Simulation summary

CuPtCoTi (space group No. 47), platinum-site zinc (ZnPt), sublattice concentration 1/8
functional: PBEsol+DMFT
largest lasting magnetic moment of any d shell in the paramagnetic regime: 0.125 μB
maximum equal-time d-shell moment: 1.613 μB

Fe₈Zr₂SiGe₃ (space group No. 38)
functional: PBEsol+DMFT
largest lasting magnetic moment of any d shell in the paramagnetic regime: 0.747 μB
maximum equal-time d-shell moment: 1.905 μB
quasiparticle mass enhancement 1/Z: 1.958

InMnCsCl₆ (space group No. 149), (11-20) face, 9.8 Å thin film
functional: PBEsol+DMFT
largest lasting magnetic moment of any d shell in the paramagnetic regime: 4.875 μB
maximum equal-time d-shell moment: 4.888 μB

Mo₂TaCN₂ (space group No. 187), neutral vacant molybdenum site (VMo), calculated in a cell of 24 atoms
functional: PBEsol+DMFT
largest lasting magnetic moment of any d shell in the paramagnetic regime: 0.180 μB
maximum equal-time d-shell moment: 1.729 μB

Pt₂CoW (space group No. 63)
functional: PBEsol+DMFT
largest lasting magnetic moment of any d shell in the paramagnetic regime: 0.497 μB
maximum equal-time d-shell moment: 1.537 μB
quasiparticle mass enhancement 1/Z: 1.459

VSi₂ (space group No. 153), vanadium-site zirconium (Zr_V), sublattice concentration 1/9
functional: PBEsol+DMFT
largest lasting magnetic moment of any d shell in the paramagnetic regime: 0.212 μB
maximum equal-time d-shell moment: 1.841 μB

Co (space group No. 191), (10-10) face, 11.2 Å thin film
functional: PBEsol+DMFT
largest lasting magnetic moment of any d shell in the paramagnetic regime: 1.154 μB
maximum equal-time d-shell moment: 1.730 μB
quasiparticle mass enhancement 1/Z: 2.585

NiLu (space group No. 62)
functional: PBEsol+DMFT
largest lasting magnetic moment of any d shell in the paramagnetic regime: 0.029 μB
maximum equal-time d-shell moment: 0.993 μB
quasiparticle mass enhancement 1/Z: 1.102

Ni₃Mg₂As (space group No. 166), nickel-site zinc (ZnNi), sublattice concentration 1/12
functional: PBEsol+DMFT
largest lasting magnetic moment of any d shell in the paramagnetic regime: 0.071 μB
maximum equal-time d-shell moment: 0.939 μB

AlCrSe₃ (space group No. 36), neutral vacant aluminum site (VAl), calculated in a cell of 30 atoms
functional: PBEsol+DMFT
largest lasting magnetic moment of any d shell in the paramagnetic regime: 3.275 μB
maximum equal-time d-shell moment: 3.475 μB

Fe₂Lu (space group No. 194), neutral vacant iron site (VFe) (site 1 of 2), calculated in a cell of 36 atoms
functional: PBEsol+DMFT
largest lasting magnetic moment of any d shell in the paramagnetic regime: 1.179 μB
maximum equal-time d-shell moment: 2.103 μB

Fe3CoNi2Ge3 (space group Amm2)
functional: PBEsol+DMFT
largest lasting magnetic moment of any d shell in the paramagnetic regime: 2.041 μB
maximum equal-time d-shell moment: 2.409 μB